DFT results

According to DFT-r2SCAN, Hf1 Si2 Ti1 (#31) has a DOS near E$_{F}$ (about ±0.4 eV) of 0.311 states/eV per atom.

At the DFT-PBE level, a (110) slab of thortveitite (Sc$_{2}$Si$_{2}$O$_{7}$) (5.1 Å slab) shows a surface energy γ of 0.88 J m⁻².

At the LAK level, Sn$_{Ge}$ in Ge1 Ru1 S1 (#31) (substituted fraction x = 1/8) shows a theoretical width of the largest electronic gap close to E$_{F}$ of 0.820 eV and a theoretical occupied-unoccupied gap of 0.820 eV.

According to DFT (LDA), In2 S1 Se3 Zn2 (#123) has a DOS near E$_{F}$ (about ±0.4 eV) of 0.208 states/eV per atom and a highest phonon frequency at q = 0 for the cell used in the calculation of 227.8 cm⁻¹.

According to PW91, a (11-20)-oriented Cd5 S4 Se1 surface (#160) (8.3 Å slab) has a conduction band minimum below the vacuum level of 4.03 eV.

At the DFT-r2SCAN level, a (010)-oriented Mo2 Nb1 surface (#69) (6.8 Å slab) (remark: doubtful: it includes the strain energy of another functional's geometry) shows a surface energy γ of 2.84 J m⁻².

At the DFT-r2SCAN level, a sheet of BiSbSeSTe (remark: doubtful: the cell and its end members may not have kept one structure) shows a mixing energy relative to isostructural BiSbSe$_{2}$Te and BiSbS$_{2}$Te sheets of -3.545 meV/atom.

At the PBE+D3 level, a (010)-oriented Ge2 N2 O1 surface (#36) (11.7 Å slab) shows a conduction band minimum below the vacuum level of 4.89 eV.

At the DFT-PBEsol level, the (100) surface of TiVO4 (P-421m) (6.8 Å film) shows a surface energy γ of 0.79 J m⁻².

At the PBE0@PBE level, a (010)-oriented Ge1 O4 Sn1 surface (#65) (9.8 Å slab) shows a theoretical direct band gap of 3.227 eV.

At the SevenNet-l3i5 (machine-learned potential) level, Ag3 Al4 Cu1 Sc8 (#221) shows an E$_{f}$ of -0.37 eV per atom.

At the PBE+D3(BJ) level, a (100)-oriented Cs1 F4 H2 K1 surface (#97) (14.8 Å slab) (remark: doubtful: the cells may differ in a second way, such as a distortion that only some of them made, so their differences needn't come from the stated change) shows a theoretical direct band gap of 6.542 eV.